With r2SCAN+rVV10, we obtain for the etch step (*O)2SiF2 + Cl(g) → (*O)SiClF2 + *O• (Cl• breaking the Si-O back bond, from the Si side) on α-quartz SiO2(0001) with 9.7 F per nm² (1.44 nm² cell) (remark: this method missed its lab check on barriers; semilocal DFT tends to lower or remove radicals' barriers) an activation barrier (from the adsorbed state) of 1.40 eV, a reverse barrier of 0.21 eV and an overall barrier (largest rise from any state to a later one) of 1.40 eV.